First-principles data

Calculations on the reaction O-H* + SiH3(NSi2H6) → O-SiH2(NSi2H6)* + H2 on methyl-functionalized amorphous SiO₂ (model of SiOCH) with 2.8 Si-CH₃/nm² and 1.4 OH/nm² (in-plane cell area 1.45 nm², pressure of the gas 10 Pa) with transition-state theory on rev-vdW-DF2//r2SCAN+rVV10 (remark: this method missed its lab check on sticking probabilities; one patch of a glass that a learned potential made; the slab may have a lower form; with estimated vibrations) yield a log10 of the net rate per site in s⁻¹, ignoring competing reactions (150 °C) of -11.2, a log10 of the net rate per site in s⁻¹, ignoring competing reactions (250 °C) of -9.4, a log10 of the net rate per site in s⁻¹, ignoring competing reactions (350 °C) of -8.0 and a log10 of the net rate per site in s⁻¹, ignoring competing reactions (450 °C) of -7.1.